crystal & symmetry & case & functional & remark & result \\
\hline
zinc orthosilicate phase II & - & Bi-on-Zn substitution (Bi_Zn), on 1 of 8 sublattice sites & r2SCAN+rVV10 & - & substitution energy E_sub 3.91 eV \\
Ta4V4Fe3Co & P4/nbm, No. 125 & - & r2SCAN meta-GGA & - & DOS near EF (about ±0.4 eV) 1.152 states/eV per atom; ΔH_mix relative to TaVCo (P4/nbm) and TaVFe (P4/nbm) -1.800 meV/atom \\
KNa2YI6 & R3, No. 146 & neutral H interstitial defect (H_i), simulation box of 30 atoms & DFT (PBEsol) & doubtful & calculated max. energy gap near EF 1.466 eV \\
NbIrNi4 & F-43m, No. 216 & neutral vacancy on the Ir sublattice (V_Ir), simulation box of 24 atoms & AM05 & - & DOS near EF (about ±0.4 eV) 1.103 states/eV per atom \\
Ta2WTiC4(100) surface & I-4m2, No. 119 & 6.6 Å thick film & r2SCAN meta-GGA & - & DOS near EF (about ±0.2 eV) 0.424 states/eV per atom \\
Mg2TeSO8 & P-4m2, No. 115 & - & MS1 & - & energy at which optical absorption first reaches 10 per micrometre 4.801 eV; spectral reflectance at 589 nm 3.446 %; n at 589 nm 1.456; extinction coefficient k at 589 nm 0.000; n at 193 nm 1.464; extinction coefficient k at 193 nm 0.020 \\
BaIn2Ga2(100) surface & I4/mmm, No. 139 & 4.7 Å thick film & r2SCAN meta-GGA & - & DOS near EF (about ±0.2 eV) 0.722 states/eV per atom \\
ZrTa3Ir4Si4 & Pm & Mo substituting for Ta (next to 6 Ir, 5 Si and 4 Ta), 1 in 6 & r2SCAN meta-GGA & - & DOS near EF (about ±0.4 eV) 0.358 states/eV per atom \\